Computed values

| Formula | Theory | Result |
|---|---|---|
| t-HfO$_{2}$(001) with a tetragonal Hf$_{3}$Te$_{2}$(001) overlayer | r2SCAN+rVV10 | shortest distance across the interface 3.45 angstrom; interfacial dipole -0.85 eV |
| Rh(111) on OsO2(101) (rutile structure) | r2SCAN+rVV10 | ideal work of separation (W$_{sep}$) 2.72 J m⁻²; adhesion energy W$_{ad}$ (capped at twice the metal's surface energy) 2.72 J m⁻²; wetting angle θ 89 degrees; film–substrate separation 1.70 angstrom |